With HSE06 with spin–orbit coupling, we obtain for mobile electrons in Mg1 Ni2 Sb2 Ti1 (I4̄2d, no. 122) a S at carrier concentration 1e+18 cm⁻³ and T = 900 K of 29 uV/K, a S at carrier concentration 1e+19 cm⁻³ and T = 900 K of -234 uV/K, a S at carrier concentration 1e+20 cm⁻³ and T = 900 K of -326 uV/K and a S at carrier concentration 1e+21 cm⁻³ and T = 900 K of -154 uV/K.
With r²SCAN with spin–orbit coupling, we obtain for p-type carriers in arsenopyrite-type RuSbTe (remark: The undoped crystal's own electrons and holes change the coefficient by 10 μV/K or more up to 10¹⁸ per cm³ at 600 K and up to 10¹⁹ at 900 K, and the second set's often at heavier doping and lower temperature too. Those values hang on the gap, and on giving electrons and holes the same relaxation time. r2SCAN usually makes a gap too narrow. HSE06 gives these bands a gap of 1.05 eV) a S at carrier concentration 1e+18 cm⁻³ and T = 900 K of 133 uV/K, a S at carrier concentration 1e+19 cm⁻³ and T = 900 K of 352 uV/K, a S at carrier concentration 1e+20 cm⁻³ and T = 900 K of 322 uV/K and a S at carrier concentration 1e+21 cm⁻³ and T = 900 K of 158 uV/K.